Calculated properties

NiAs-type PtSn, (21-30)-oriented surface | r2SCAN | vacuum work function: 4.64 eV
tetragonal PbCu2O4 (I41/a) | r2SCAN | bulk elastic modulus: 98 GPa
monoclinic La4FeIr5 (C2/m) | r2SCAN | G-modulus: 23 GPa | Young's modulus: 66 GPa
NaMgSbO4 (Pbcn) | r2SCAN | energy gain upon hole self-trapping: 0.83 eV | self-trapped hole (STH) level above E_v: 2.13 eV
hexagonal YMn3SnB (P6/mmm) | r2SCAN | largest atomic magnetic moment: 2.56 μ_B | μ_0M_s: 0.87 T | absolute DOS spin polarization at E_F: 32 % | energy gain of the FM state over the most stable alternative spin configuration: 29 meV per magnetic atom
cubic Li3TaSe4 (P-43m) | r2SCAN+rVV10 | calculated band gap E_g: 2.90 eV
tetragonal Ti3Al (trititanium aluminide) (I4/mmm), (100)-oriented surface | r2SCAN | vacuum work function: 3.86 eV
tetragonal NaTa11B4Bi2 (I-4m2) | r2SCAN | calculated band gap E_g: 0.00 eV
hexagonal V3Re4N5 (P-6m2) | r2SCAN | G-modulus: 230 GPa | Young's modulus: 575 GPa
tetragonal NaCu2AsS4 (I-42m), (101)-oriented surface | r2SCAN+rVV10 | IP: 4.56 eV
Pt19Ag6Au5B4 (Pm) | r2SCAN | E_form: -0.12 eV per atom
Ru2HfSi (Fm-3m), start: r²SCAN | G0W0@r2SCAN | minimum direct gap from r²SCAN-based G₀W₀: 0.62 eV | minimum direct gap minus fundamental gap from G0W0 on top of r2SCAN: 0.07 eV